Calculated properties

r2SCAN+D3(BJ) run on C14H14N4O4 in P-1, -1.5% biaxial strain in the (001) plane finished: energy relative to the unstrained cell = 0.246 meV/atom, mean in-plane stress, positive in tension = -0.285 GPa
PBEsol run on Co3Ni4Pd in C2/m finished: shortest distance from Pd to its first shell of neighbours = 2.519 Å, longest distance from Pd to its first shell of neighbours = 2.557 Å
r2SCAN run on Na2LiTiCl6 in P-3m1 finished: net magnetic moment = 0.10 μB per atom
HSE06+D3(BJ) run on Y2OS2 in P4/nmm, on the lattice of Bi2OS2 finished: mean electron effective mass = 0.39 electron masses
MACE-MPA-0 (machine-learned potential) run on Au4Cu4Ge in I4/mmm finished: formation energy = 0.03 eV per atom
r2SCAN run on Co2Mn3Ni7 in Pmmm, at 8 GPa finished: net magnetic moment = 1.51 μB per atom
HSE06 run on CaNa2Se2 in P-3m1 finished: theoretical smallest direct gap = 3.345 eV, hole mass (harmonic mean over directions) = 1.105 m_e
LDA run on iron(II) sulfide in P-6m2 (remark: not the ground state) finished: net magnetic moment = 0.89 μB per atom